{"compound": "Cu", "space_group": "Fm-3m", "system": "W substituting for Cu at the (111) coherent twin boundary", "method": "PBEsol on r2SCAN geometries", "remark": "not checked against measurements", "segregation energy at the site closest to the fault plane (negative = bound) [eV]": 0.070, "E_seg at the most stable site near the fault, negative for binding [eV]": -0.013}
{"compound": "C", "space_group": "Fd-3m", "system": "substitutional Ti on the C site at the (111) intrinsic stacking fault, defect charge of 0", "method": "r2SCAN (VASP)", "remark": "not checked against measurements", "segregation energy at the site closest to the fault plane (negative = bound) [eV]": -0.689, "change in fault energy per 1% of sites, estimated for a dilute random solid solution [mJ/m²]": -24.6}
{"compound": "Al", "space_group": "Fm-3m", "system": "Rh substituting for Al at the (111) coherent twin boundary", "method": "r2SCAN (VASP)", "remark": "not checked against measurements", "segregation energy at the site closest to the fault plane (negative = bound) [eV]": 0.015, "E_seg at the most stable site near the fault, negative for binding [eV]": -0.021}
{"compound": "Ge", "space_group": "Fd-3m", "system": "Bi_Ge at the ESF on the (111) plane, q = 0, including its carrier, as in heavily doped material", "method": "HSE06 on r2SCAN geometries (VASP)", "remark": "not checked against measurements; the cell has little or no gap", "segregation energy at the site closest to the fault plane (negative = bound) [eV]": -0.026, "E_seg at the most stable site near the fault, negative for binding [eV]": -0.068}
{"compound": "GaSb", "space_group": "F-43m", "system": "Na interstitial at the (111) coherent twin boundary, twinned by rotation, not reflection, net charge +1", "method": "PBEsol on r2SCAN geometries", "remark": "not checked against measurements", "minimum segregation energy over sites in the planar fault, for the side of the polar fault on which the defect has the lower energy, negative if bound to the fault [eV]": -0.236}
{"compound": "AlP", "space_group": "F-43m", "system": "substitutional Ca on the Al site at the (111) intrinsic stacking fault, defect charge of -1", "method": "HSE06 on r2SCAN geometries (VASP)", "remark": "not checked against measurements; uncertain by about 0.005 eV from the potential step across the fault", "dopant segregation energy at the site closest to the fault plane, taken from the side of the polar fault with the lower dopant energy, negative values meaning segregation is favored [eV]": -0.130}
{"compound": "O_Ni defect 1.7 Å beneath the Ni/Si-terminated (111) surface of NiSi", "system": "unit cell with b < a < c, O leaves the site during geometry optimization", "method": "rev-vdW-DF2", "remark": "this method missed its lab check on pure metals; metastable, as the impurity lies lower away from the site; reference state: a whole plane shifted sideways, so it may depend on the slab's size", "segregation energy ΔE_seg referenced to a like site 4.0 Å beneath the surface (negative values favour this site) [eV]": -1.05}
{"compound": "δ-Ni2Si(100) slab with one atom of its terminating Ni plane replaced by Ag", "system": "axis convention b < a < c", "method": "r2SCAN+rVV10 on rescaled rev-vdW-DF2 geometries", "remark": "the same calculation in rev-vdW-DF2 missed its lab check on pure metals", "segregation energy ΔE_seg referenced to a like site 4.4 Å beneath the surface (negative values favour this site) [eV]": -1.48}
{"compound": "Ni_Co defect 3.0 Å beneath the Co/Si-terminated (100) surface of CoSi", "method": "BEEF-vdW on rescaled rev-vdW-DF2 geometries", "remark": "the same calculation in rev-vdW-DF2 missed its lab check on pure metals", "segregation energy ΔE_seg referenced to a like site 4.3 Å beneath the surface (negative values favour this site) [eV]": -0.02}
{"compound": "CSi", "space_group": "P63mc", "system": "substitutional Sc on the Si site at the (4,1) stacking fault on the (0001) plane, 4H stacking, Zhdanov indices ordered towards the Si face, total charge -1 e", "method": "r2SCAN (VASP)", "remark": "not checked against measurements; uncertain by about 0.005 eV from the potential step across the fault", "energy change on moving the guest from a bulk cubic site on its lower-energy side of the polar fault to the site nearest the fault plane (negative if bound) [eV]": 0.218, "energy change on moving the guest from a bulk cubic site on its lower-energy side of the polar fault to the lowest-energy site near the fault (negative if bound) [eV]": 0.089}
{"compound": "Ru", "space_group": "Fm-3m", "system": "Te on Ru's site at the coherent twin boundary on (111)", "method": "DFT (r2SCAN)", "remark": "not checked against measurements; the reference site may not be converged", "segregation energy at the site closest to the fault plane (negative = bound) [eV]": 0.457, "E_seg at the most stable site near the fault, negative for binding [eV]": 0.009}
{"compound": "InP", "space_group": "F-43m", "system": "substitutional Cd on the In site at the (111) intrinsic stacking fault, defect charge of -1", "method": "PBEsol on r2SCAN geometries", "remark": "not checked against measurements", "dopant segregation energy at the site closest to the fault plane, taken from the side of the polar fault with the lower dopant energy, negative values meaning segregation is favored [eV]": 0.025, "minimum segregation energy over sites near the planar fault, for the side of the polar fault on which the defect has the lower energy, negative if bound to the fault [eV]": 0.006}
{"compound": "Cl substituting for one Ti atom at a depth of 0.2 Å in Si/Ti-terminated Ti5Si3(0001)", "system": "chlorine relaxes away from the ideal site", "method": "BEEF-vdW on rescaled rev-vdW-DF2 geometries", "remark": "the same calculation in rev-vdW-DF2 missed its lab check on pure metals; reference state: not fully relaxed", "segregation energy ΔE_seg referenced to a like site 5.1 Å beneath the surface (negative values favour this site) [eV]": -2.79}
{"compound": "RuAl", "space_group": "Pm-3m", "system": "Cu on Ru's site at the antiphase boundary on (110), with a shift of 1/2[1-11], after sliding sideways from the ideal structure", "method": "RPBE on r2SCAN geometries", "remark": "not checked against measurements", "segregation energy at the site closest to the fault plane (negative = bound) [eV]": 0.415, "E_seg at the most stable site near the fault, negative for binding [eV]": -0.007}
{"compound": "Mo", "space_group": "Im-3m", "system": "Mo-site Ni at the energy barrier top for 1/2[11-1] shear on (112)", "method": "RPBE on r2SCAN geometries", "remark": "not checked against measurements", "segregation energy at the site closest to the fault plane (negative = bound) [eV]": -0.828}
{"compound": "AlN", "space_group": "P63mc", "system": "In on Al's site at the inversion domain boundary of the type IDB* on (10-10), charge 0", "method": "DFT (r2SCAN)", "remark": "not checked against measurements", "segregation energy at the site closest to the fault plane (negative = bound) [eV]": 0.087, "E_seg at the most stable site near the fault, negative for binding [eV]": -0.007}
{"compound": "W", "space_group": "Im-3m", "system": "interstitial F at the coherent twin boundary on (112)", "method": "DFT (r2SCAN)", "remark": "not checked against measurements; may not be converged with the cell's size", "ΔE_seg, most favourable site in the fault, negative values favouring segregation [eV]": -1.514}
{"compound": "Rh", "space_group": "Fm-3m", "system": "S substituting for Rh at the (111) coherent twin boundary", "method": "RPBE on r2SCAN geometries", "remark": "not checked against measurements; a lower structure may be missing", "segregation energy at the site closest to the fault plane (negative = bound) [eV]": -0.089}
{"compound": "Si", "space_group": "Fd-3m", "system": "substitutional In on the Si site at the (111) intrinsic stacking fault, q = 0, including its carrier, as in heavily doped material", "method": "r2SCAN (VASP)", "remark": "not checked against measurements", "segregation energy at the site closest to the fault plane (negative = bound) [eV]": -0.194}
{"compound": "O in place of one Al atom in the top plane of the Al-terminated NiAl(100) surface", "system": "O relaxes off the site", "method": "r2SCAN+rVV10 on rescaled rev-vdW-DF2 geometries", "remark": "the same calculation in rev-vdW-DF2 missed its lab check on pure metals; metastable, as the impurity lies over 1 eV lower away from the site", "segregation energy ΔE_seg referenced to a like site 5.7 Å beneath the surface (negative values favour this site) [eV]": -2.66}
{"compound": "InN", "space_group": "P63mc", "system": "Zr_In at the (10-10) IDB* inversion domain boundary, defect charge of +1", "method": "HSE06 on r2SCAN geometries", "remark": "not checked against measurements", "segregation energy at the site closest to the fault plane (negative = bound) [eV]": -0.004, "E_seg at the most stable site near the fault, negative for binding [eV]": -0.128}
{"compound": "carbon replacing one tantalum atom 0.6 Å below the nitrogen-terminated (10-11) face of ε-phase TaN", "system": "carbon relaxes away from the ideal site", "method": "rev-vdW-DF2", "remark": "this method missed its lab check on pure metals; reference state: metastable, as a structure with a displaced host atom lies over 1 eV lower", "segregation energy ΔE_seg referenced to a like site 3.7 Å beneath the surface (negative values favour this site) [eV]": -4.72}
{"compound": "Au", "space_group": "Fm-3m", "system": "substitutional Cu on the Au site at the (111) intrinsic stacking fault", "method": "r2SCAN (VASP)", "remark": "not checked against measurements", "segregation energy at the site closest to the fault plane (negative = bound) [eV]": 0.027, "E_seg at the most stable site near the fault, negative for binding [eV]": 0.001}
{"compound": "GaN", "space_group": "P63mc", "system": "substitutional Ge on the Ga site at the (11-20) prismatic stacking fault, fault vector 1/2[1-101], defect charge q = +1", "method": "PBEsol on r2SCAN geometries", "remark": "not checked against measurements", "segregation energy at the site closest to the fault plane (negative = bound) [eV]": 0.026, "E_seg at the most stable site near the fault, negative for binding [eV]": -0.114}
{"compound": "AsIn", "space_group": "F-43m", "system": "substitutional Sb on the As site at the (111) intrinsic stacking fault, defect charge of 0", "method": "PBEsol on rescaled r2SCAN geometries (VASP)", "remark": "not checked against measurements", "segregation energy at the site closest to the fault plane (negative = bound) [eV]": -0.007}
{"compound": "GaP", "space_group": "F-43m", "system": "As substituting for P at the (110) antiphase boundary, after a lateral shift from the ideal structure, charge state 0", "method": "HSE06 on r2SCAN geometries (VASP)", "remark": "not checked against measurements; the reference site may not be converged", "segregation energy at the site closest to the fault plane (negative = bound) [eV]": 0.023, "E_seg at the most stable site near the fault, negative for binding [eV]": -0.008}
{"compound": "AsGa", "space_group": "F-43m", "system": "substitutional Si on the Ga site at the (111) intrinsic stacking fault, defect charge of +1", "method": "r2SCAN (VASP)", "remark": "not checked against measurements; uncertain by about 0.005 eV from the potential step across the fault", "dopant segregation energy at the site closest to the fault plane, taken from the side of the polar fault with the lower dopant energy, negative values meaning segregation is favored [eV]": -0.006, "minimum segregation energy over sites near the planar fault, for the side of the polar fault on which the defect has the lower energy, negative if bound to the fault [eV]": -0.013}
{"compound": "Ag in place of one Si atom in the top plane of the Si-terminated IrSi(011) surface", "system": "axes b < a < c", "method": "BEEF-vdW on rescaled rev-vdW-DF2 geometries", "remark": "the same calculation in rev-vdW-DF2 missed its lab check on pure metals; reference state: a whole plane shifted sideways, so it may depend on the slab's size", "segregation energy ΔE_seg referenced to a like site 4.5 Å beneath the surface (negative values favour this site) [eV]": -2.01}
{"compound": "one Al atom filling a single Zr vacancy 4.3 Å beneath the Si-terminated (021) facet of ZrSi2", "system": "axes c < a < b", "method": "r2SCAN+rVV10 on rescaled rev-vdW-DF2 geometries", "remark": "the same calculation in rev-vdW-DF2 missed its lab check on pure metals; reference state: metastable, as a structure with a displaced host atom lies lower", "segregation energy ΔE_seg referenced to a like site 4.6 Å beneath the surface (negative values favour this site) [eV]": 0.10}
{"compound": "Zr", "space_group": "P63/mmc", "system": "Y on Zr's site at the I2 stacking fault on (0001)", "method": "PBEsol on r2SCAN geometries", "remark": "not checked against measurements", "segregation energy at the site closest to the fault plane (negative = bound) [eV]": 0.064, "E_seg at the most stable site near the fault, negative for binding [eV]": 0.034}
{"compound": "Hf", "space_group": "P63/mmc", "system": "Be substituting for Hf at the I2 intrinsic stacking fault on (0001)", "method": "PBEsol on r2SCAN geometries", "remark": "not checked against measurements", "segregation energy at the site closest to the fault plane (negative = bound) [eV]": -0.128, "E_seg at the most stable site near the fault, negative for binding [eV]": -0.124}
{"compound": "Ta", "space_group": "Im-3m", "system": "La on Ta's site at the top of the slip by 1/2[1-11] on (110)", "method": "RPBE on r2SCAN geometries", "remark": "not checked against measurements", "segregation energy at the site closest to the fault plane (negative = bound) [eV]": -0.457}